Calculated properties

Q: What does HSE06 hybrid DFT give for interstitial O near the interface of amorphous Al2O3 on amorphous In3GaZn2O8 (3.6 Å into the amorphous Al2O3 from interface 1, bonded to 1 Al + 1 In + 1 O at charge +1, bonded to 3 Al at charge -2) (remark: one site in one model; its depth differs with its charge)?
A: The net spin moment (charge state +1) is 1 μB, the length of the O atom's shortest bond, to O (charge state +1) is 1.301 Å, the intrinsic atomic orbital (IAO) charge of the O atom (charge state +1) is -0.23 e and the largest Hirshfeld spin of one atom, on O (charge state +1) is 0.52 μB.

Q: What does rev-vdW-DF2 on r2SCAN+rVV10 geometries give for the reaction Si-O + HBr → Si-Br + H-O of one molecule with one Si-O bond in glassy Si₄O₅N₂ (site selected as typical, Si–O distance 1.64 Å, first shell of 3 O and 1 N for the attacked Si and 2 Si for the leaving O, Si–O–Si = 117°) (remark: not checked against measurements; a learned potential made the glass)?
A: The energy of the molecule beside the bond before it reacts (relative to the free gas and the empty glass) is 1.43 eV.

Q: What does RPBE give for Al in place of Si at the coincident-lattice interface between the Si-terminated (111) face of NiSi₂ and the N-terminated (111) face of TiN (interfacial solute density of one atom per 0.88 nm², 7:12 surface cells in coincidence at 10.9°, TiN side strained by -2.8% and -2.8%) (remark: not checked against measurements; an idealized interface, with no sites tried inside the TiN)?
A: The segregation energy from a substitutional site in bulk NiSi2 (negative if bound) (most stable site) is -0.02 eV.

Q: What does binary-encounter-Bethe (BEB) theory on G0W0 levels//ωB97X-D3(BJ) give for gaseous AlCl(NiPr2) (name: chloro(diisopropylamido)aluminium) (remark: this method missed its lab check)?
A: The peak total electron-impact ionization cross section is 26.7 Å².

Q: What does HSE06-D3(BJ)//r2SCAN+rVV10 with a ωB97M-V cluster correction give for the reaction O-H* + AlH3(NMe3) → O-AlH2(NMe3)* + H2 (first ligand exchange) on α-cristobalite SiO₂(101) surface with 4.9 single silanol groups/nm² (lateral cell size 1.63 nm²) (remark: not checked against measurements)?
A: The adsorption energy before reaction (negative if bound) is -0.78 eV, the reaction energy (from the separated reactants to the separated products) is -2.03 eV, the reaction energy (from the separated reactants to the adsorbed products, before desorption) is -2.12 eV and the desorption energy of the gaseous product is 0.08 eV.

Task: estimate the LAK on r2SCAN geometries result for an O atom (bonded to 2 In and 1 Ga; 3.10 Å from the defect) at an O vacancy holding one H (charge -1; as H on metal; the missing O was bonded to 2 In and 1 Ga; nearest metals Ga at 1.5 Å, In at 1.8 Å, In at 2.3 Å, Ga at 3.0 Å and Ga at 3.3 Å) in amorphous In-Ga oxide (In:Ga = 1:1) (remark: such values missed their lab check; a learned potential made the glass; it may ionize in a larger cell; metals trap two of the electrons, and in HSE06 such forms are almost never as stable as charge +1).
Answer: quadrupole coupling C_Q of ¹⁷O 5.08 MHz

Q: What does r2SCAN on HSE06 geometries give for a complex of a fluorine interstitial defect and a substitutional chlorine impurity at the carbon site in 4H-SiC (4H polytype, charge -1, spin 1/2, on the hexagonal site of C, about C1 symmetry, nucleus: C with 4 Si at 1.88 to 1.90 Å, 4.4 Å from the atom with the most spin) (remark: in a test radical the isotropic part was over 25% off the all-electron value)?
A: The isotropic ¹³C hyperfine coupling a is 20.1 MHz and the axial ¹³C hyperfine coupling b (A∥ = a + 2b) is 1.71 MHz.

Task: estimate the HSE06 hybrid DFT result for a complex of a substitutional magnesium impurity at the gallium site and a substitutional iron impurity at the gallium site in alpha-GaN (charge 0, spin 2, about Cs symmetry, nucleus: N with 1 Fe at 1.93 Å and 3 Ga at 1.96 to 1.98 Å, 1.93 Å from the atom with the most spin).
Answer: principal ¹⁴N hyperfine value (smallest in size) 3.85 MHz, principal ¹⁴N hyperfine value (middle in size) 5.79 MHz, principal ¹⁴N hyperfine value (largest in size) 9.06 MHz and core-polarization part of the isotropic ¹⁴N hyperfine coupling -1.62 MHz